Simulation summary

Co₂PdNi₃ (space group C2/m), (010) slab, 11.4 Å film
functional: DFT (r2SCAN)
E_surf: 2.40 J m-2

V₃S₅ (space group P1̄), point defect W_V (site 2 of 4), 1 in 12
functional: DFT (r2SCAN)
remark: doubtful
density of states within about 0.4 eV of the Fermi energy: 0.376 states/eV per atom
spin polarization P close to the Fermi level: 32.43 %
total spin moment per cell: 9.581 μ_B
maximum local spin moment: 1.740 μ_B